Q: What does r2SCAN+rVV10 give for C8H4N2O2 in P2_1/c?
A: The stiffness coefficient c46 is -1.0 GPa.

Q: What does r2SCAN meta-GGA give for Cu2CaSrSi2 in P-3m1?
A: The stiffness coefficient c11 is 121 GPa, the stiffness coefficient c12 is 69.5 GPa, the stiffness coefficient c13 is 35.6 GPa, the stiffness coefficient c33 is 91.1 GPa, the stiffness coefficient c44 is 36.1 GPa and the stiffness coefficient c14 is 2.2 GPa.

Task: estimate the r2SCAN+U result for Cr8FeMg3O16 in P1.
Answer: stiffness coefficient c44 68.8 GPa, stiffness coefficient c55 63.1 GPa, stiffness coefficient c66 79.8 GPa, stiffness coefficient c14 20.9 GPa, stiffness coefficient c15 -1.7 GPa and stiffness coefficient c16 -0.2 GPa

Task: estimate the r2SCAN+rVV10 result for C25H25BrO5 in P1.
Answer: stiffness coefficient c11 13.8 GPa, stiffness coefficient c12 6.9 GPa, stiffness coefficient c13 7.4 GPa, stiffness coefficient c22 28.3 GPa, stiffness coefficient c23 8.2 GPa and stiffness coefficient c33 14.2 GPa

Task: estimate the r2SCAN meta-GGA result for V2HoK3O8 in P-3m1.
Answer: stiffness coefficient c11 120 GPa, stiffness coefficient c12 32.1 GPa, stiffness coefficient c13 19.8 GPa, stiffness coefficient c33 78.5 GPa, stiffness coefficient c44 14.4 GPa and stiffness coefficient c14 -5.9 GPa

Task: estimate the r2SCAN meta-GGA result for CaTi4S8 in C2/m.
Answer: stiffness coefficient c11 131 GPa, stiffness coefficient c12 30.6 GPa, stiffness coefficient c13 19.9 GPa, stiffness coefficient c22 132 GPa, stiffness coefficient c23 19.8 GPa and stiffness coefficient c33 62.9 GPa

Q: What does r2SCAN meta-GGA give for La2Ru4IrB4 in Fmmm?
A: The stiffness coefficient c44 is 70.0 GPa, the stiffness coefficient c55 is 87.9 GPa and the stiffness coefficient c66 is 78.1 GPa.

Q: What does r2SCAN+U give for Ta3VP6O24 in P1?
A: The stiffness coefficient c45 is 0.2 GPa, the stiffness coefficient c46 is -1.3 GPa and the stiffness coefficient c56 is -9.0 GPa.

Q: What does r2SCAN+rVV10 give for InKS2 in C2/c?
A: The stiffness coefficient c46 is 0.9 GPa.

Q: What does r2SCAN meta-GGA give for Ag4Mg2LaCa in R-3m?
A: The stiffness coefficient c11 is 63.8 GPa, the stiffness coefficient c12 is 49.3 GPa, the stiffness coefficient c13 is 47.7 GPa, the stiffness coefficient c33 is 75.7 GPa, the stiffness coefficient c44 is 9.4 GPa and the stiffness coefficient c14 is 5.2 GPa.

Q: What does r2SCAN+rVV10 give for GaInZnTe2S2 in P1?
A: The stiffness coefficient c45 is 0.1 GPa, the stiffness coefficient c46 is -0.1 GPa and the stiffness coefficient c56 is 0.2 GPa.

Task: estimate the r2SCAN meta-GGA result for ScBi3O6 in P2_1/c.
Answer: stiffness coefficient c46 -4.8 GPa